Computed values

Mo/o-ZrO₂/Mo stack in short circuit ((001)-oriented Pca2_1 film, (110)-oriented metal), 8 cation planes thick, bcc Mo strained to fit the film, abrupt single-domain model, polarization counted from cubic fluorite, with 1/2 F added for each outermost cation at its top interface
functional: LDA on r2SCAN+rVV10 geometries
remark: not checked against measurements; such voltages were far off in lab checks, mostly with the wrong sign
built-in voltage Vbi (top minus bottom electron barrier, D = 0): 0.09 V

gaseous Sn(C2H5)2Cl2
functional: ωB97X-D3(BJ)
total dipole moment: 3.87 D

splitting of adsorbed Al(CH₃CH(CH₂)CH₃)3Cl into surface-bound Al(CH₃CH(CH₂)CH₃)3 and one chlorine adatom on the aluminum-terminated (10-11) face of Ni₂Al₃
functional: r2SCAN+rVV10//rev-vdW-DF2
remark: this method puts whole depositions too far uphill
reaction energy E_rxn, non-interacting separate adsorbates: -0.23 eV

IGZO (R3m), zinc-site germanium, ordered model, q = +2, n_def = 1×10²⁰ cm⁻³, without phonon-carrier scattering
functional: r2SCAN + T-matrix and Boltzmann transport
remark: this method missed its lab check on dopants that give free carriers; the defect's scattering is probably a little low; the real, disordered material conducts heat much less well
mode-averaged phonon-defect scattering rate at 0.5 THz with only the interatomic force constants (IFCs) perturbed: 0.020 ns⁻¹
mode-averaged phonon-defect scattering rate at 1 THz with only the interatomic force constants (IFCs) perturbed: 0.48 ns⁻¹
mode-averaged phonon-defect scattering rate at 1.5 THz with only the interatomic force constants (IFCs) perturbed: 4.1 ns⁻¹

4H-SiC (P63mc), La on C's site, 4H polytype, hexagonal (h) C site, charge +2, 1 unpaired electron, La relaxed off the site
functional: DFT-r2SCAN
interatomic distance between La and the closest of the silicon atoms neighboring it or its unrelaxed position: 2.59 Å
La–Si bond-stretching force constant (closest Si atom among the neighbours of La and of its original site): 9.3 eV/Å²
length of each of the 2 shortest La–C contacts, counting neighbors of La and of its unrelaxed position: 2.66 Å
spring constant for stretching between lanthanum and each of the 2 closest carbon atoms adjacent to it or to its initial position: 2.5 eV/Å²
distance r(La–Si) for the 2nd to 3rd nearest of the Si atoms adjacent to La or to its site before relaxation: 2.68 Å
La–Si stretching force constant for the 2nd to 3rd nearest Si atoms among the neighbors of La and of its initial site: 7.7 eV/Å²

Sn diffusion along the Σ11 (113)[1-10] symmetric tilt grain boundary in fcc Rh
functional: RPBE
remark: the same calculation in r2SCAN missed its lab check
energy of substitutional Sn relative to the lowest-energy Sn configuration there: 0.00 eV
relative stability of the Sn_Rh–V_Rh pair (energy above the most stable Sn state there): 0.91 eV

polar orthorhombic (Pca21) HfO2 with Al on 6.25% of the cation sites and H on 3.12% of the anion sites, stress-free, one quasi-random Hf30Al2O62H2 cell, lowest unconstrained path found for polarization reversal in 32 formula units
functional: DFT (LDA)
remark: not checked against measurements
energy barrier for polarization reversal: 60.6 meV per formula unit

YAl3N4 (Cm), Rh on Y's site, an ordered alloy
functional: DD-RSH-CAM
remark: less sure for a partly filled d or f shell
transition level ε(2+/1+) measured from the VBM: 1.13 eV
transition level ε(2+/1+) measured down from the CBM: 3.13 eV
transition level ε(1+/0) measured from the VBM: 1.96 eV
transition level ε(1+/0) measured down from the CBM: 2.30 eV
transition level ε(0/1-) measured from the VBM: 2.58 eV
transition level ε(0/1-) measured down from the CBM: 1.68 eV